Simulation summary

o-hafnia [Pca2_1, No. 29], complex formed by O-site N and Hf-site Sc (N_O–Sc_Hf), charge +3, spin 1/2, on the O site with 3 Hf at a mean 2.10 Å, about C1 symmetry, nucleus: Hf with 7 O at 2.08 to 2.30 Å, 3.05 Å from the atom with the most spin
functional: HSE
remark: the electron may be partly the host's own; the isotropic part lacks core polarization
principal component of A(¹⁷⁷Hf) with the smallest absolute value: 22.8 MHz
intermediate-magnitude principal value of the ¹⁷⁷Hf hyperfine tensor: 22.8 MHz
¹⁷⁷Hf principal hyperfine coupling constant (largest in magnitude): 32.6 MHz